First-principles data

When MgBe2O3 [Cmc2_1] is calculated with r²SCAN, the formation energy is -2.9 eV atom⁻¹.
When BaPtIn [P4/nmm] is calculated with r²SCAN, the net magnetic moment μ is 0.0 μB per atom.
When CsSrPd3Sb3 [C2/m] is calculated with r2SCAN+rVV10, the mean atomic volume is 26 A^3/atom.
We ran r²SCAN on Pu2Ni3Al [R-3m] and found that its maximum local magnetic moment is 4.61 μ_B, its magnetisation μ0M is 0.00 T, its absolute spin polarisation at the Fermi level is 0.0 % and its magnetic energy difference ΔE = E_other − EFM (lowest-energy other order) is -57 meV per magnetic atom.